Computed values

As measured, GaAs (F-43m) has a thermal conductivity of 46 W/(m K) (high resistivity).
Task: estimate the PBEsol result for GaAs.
Answer: mean phonon thermal conductivity κph at a temperature of 300 K 35.69 W m⁻¹ K⁻¹ and direction-averaged lattice contribution to the thermal conductivity at 300 K with every element isotopically pure 36.44 W m⁻¹ K⁻¹